First-principles data

Compound & Theory & Remark & Mean density of states in a window of roughly ±0.2 eV centred on EF [states/eV per atom] \\
\hline
hcp zinc & PBEsol+D3(BJ) & doubtful: the average over energy may be far from the value at the Fermi level itself, and can even change the other way & 0.185 \\